Calculations on orthorhombic VClBr$_{3}$ (Pmn2$_{1}$, no. 31) (at 1 GPa) with HSE06+D3(BJ) yield a computed bandgap energy of 1.86 eV.
With MACE-MPA-0 (machine-learned potential), we obtain for tetragonal tantalum monoarsenide (I4$_{1}$md, no. 109) (+4.5% shear strain between [001] and [110]) a lowest optical phonon frequency at Γ (imaginary shown as negative) of 108.8 1/cm.
Calculations on tetragonal ordered W$_{0.375}$Mo$_{0.625}$ (P4/mmm, no. 123) with DFT (r2SCAN) yield a lowest optical phonon frequency at Γ (imaginary shown as negative) of 73.53 1/cm.
Calculations on hexagonal MgZnY (P$\bar{6}$2m, no. 189) with DFT-PBEsol yield a DOS within ~0.2 eV of E$_{F}$ of 1.006 states/eV per atom.
Calculations on Cd6SSeTe4 (P3m1) with r2SCAN+rVV10 yield a computed bandgap energy of 0.00 eV.
Calculations on IrCoZnGa (F-43m) with DFT-PBEsol yield a lowest optical phonon frequency at Γ (imaginary shown as negative) of 170.2 1/cm.
Calculations on ZrSn2S5Se (P3m1) (-0.8% biaxial strain in the (0001) plane) with PET-OMat-S+D3(BJ) (machine-learned potential) yield an E$_{strain}$ of 1.377 meV per atom and an average in-plane normal stress (+ tensile, − compressive) of -1.224 GPa.
With rVV10, we obtain for monoclinic LiSeS$_{7}$ (Cm, no. 8) a crystal density of 2.615 g/cm3, an average nearest-neighbor distance of 2.026 angstrom, a lattice parameter a of 10.46 angstrom, a unit-cell parameter b of 7.784 angstrom, a lattice parameter c of 5.289 angstrom and an angle between the a and c axes of the conventional cell of 113.7 °.
With hybrid DFT (HSE06), we obtain for triclinic Pd$_{3}$Pt$_{5}$In$_{4}$ (P$\bar{1}$, no. 2) a formation energy from the elements of -0.65 eV atom⁻¹.
Calculations on orthorhombic Cd$_{2}$Zn$_{2}$SSe$_{3}$ (Amm2, no. 38) with PET-MAD-S 1.6 (machine-learned potential) (remark: without LO-TO splitting) yield a maximum zone-center phonon frequency (no LO-TO splitting) of 269 1/cm.
Calculations on rhombohedral Ni$_{5}$AuSn$_{6}$ (R$\bar{3}$, no. 148) (at 4 GPa) with DFT (r2SCAN) yield a lowest optical phonon frequency at Γ (imaginary shown as negative) of 71.87 1/cm.
Calculations on Cu2HgGeSe2Te2 (Fmm2) (+1.6% biaxial strain in the (010) plane, other dimensions held) with DFT (r2SCAN) yield a lowest optical phonon frequency at Γ (imaginary shown as negative) of 26.24 1/cm.